InGa2TeSe2 (P3m1) by SCAN (remark: doubtful: it includes the strain energy of another functional's geometry) → formation enthalpy -0.52 eV atom⁻¹